K3H2GeNO3 in No. 2, neutral missing H atom (V_H) (site 2 of 2), 40-atom cell, chemical potentials of the pure elements / DFT (PBEsol) / defect formation energy: 2.67 eV
La2Pt3GaSi4 in No. 115, neutral missing Si atom (V_Si) (site 2 of 3), 30-atom cell, chemical potentials of the pure elements / PET-OMat-S (machine-learned potential) / defect formation energy: 1.70 eV
ZnAl2Se4 (zinc aluminum selenide) in No. 111, neutral Al self-interstitial (Al_i), 56-atom cell, chemical potentials of the pure elements / DFT (r2SCAN) (remark: doubtful) / defect formation energy: 3.49 eV
Ca3Au2Zn9 in No. 12, neutral missing Ca atom (V_Ca) (next to 2 Au and 14 Zn), 28-atom cell, chemical potentials of the pure elements / DFT (PBEsol) / defect formation energy: 2.63 eV
Cd5HgSe4Te2 in No. 8, neutral Te self-interstitial (Te_i), 36-atom cell, chemical potentials of the pure elements / r2SCAN-L (remark: doubtful: it includes the strain energy of another functional's geometry) / defect formation energy: 1.80 eV
ordered Na0.8Li0.2I in No. 166, neutral missing I atom (V_I) (site 3 of 3), 30-atom cell, chemical potentials of the pure elements / hybrid DFT (HSE06) / defect formation energy: 3.74 eV
BaRh2F12 in No. 2, neutral missing F atom (V_F) (site 5 of 6), 30-atom cell, chemical potentials of the pure elements / HSE06+D3(BJ) (remark: doubtful: it includes the strain energy of another functional's geometry) / defect formation energy: 2.26 eV
Sr2CaPd3Sb4 in No. 115, neutral missing Sr atom (V_Sr), 30-atom cell, chemical potentials of the pure elements / PET-OMat-S (machine-learned potential) / defect formation energy: 2.95 eV
Ba3Au2Zn2As4 in No. 164, neutral missing Ba atom (V_Ba) (next to 6 As and 6 Au), 33-atom cell, chemical potentials of the pure elements / DFT (r2SCAN) (remark: doubtful) / defect formation energy: 4.06 eV
InGa2AlAs4 in No. 82, neutral missing Ga atom (V_Ga) (site 1 of 2), 32-atom cell, chemical potentials of the pure elements / DFT (r2SCAN) / defect formation energy: 3.84 eV
ordered PbS0.125Te0.875 in No. 2, neutral Te-on-Pb antisite defect (Te_Pb) (site 4 of 4), 32-atom cell, chemical potentials of the pure elements / PET-OMat-S (machine-learned potential) / defect formation energy: 1.60 eV
Ag5F3Br2 in No. 12, neutral missing Ag atom (V_Ag) (10-fold site), 30-atom cell, chemical potentials of the pure elements / DFT (PBEsol) / defect formation energy: 0.09 eV
GeSi12C3 in No. 1, neutral missing Si atom (V_Si) (site 6 of 12), 32-atom cell, chemical potentials of the pure elements / hybrid DFT (HSE06) (remark: doubtful: it includes the strain energy of another functional's geometry) / defect formation energy: 1.80 eV
ordered InAs0.2Sb0.8 in No. 8, neutral H interstitial (H_i), 30-atom cell, chemical potentials of the pure elements / DFT (LDA) (remark: doubtful: it includes the strain energy of another functional's geometry) / defect formation energy: 0.47 eV
TlGeF2Br in P-1, neutral Br vacancy, 30-atom cell, from the pure elements / hybrid DFT (HSE06) (remark: doubtful: it includes the strain energy of another functional's geometry) / defect formation energy: 2.76 eV
copper aluminate spinel, neutral missing Cu atom (V_Cu), 28-atom cell, chemical potentials of the pure elements / DFT (PBEsol) / defect formation energy: 3.19 eV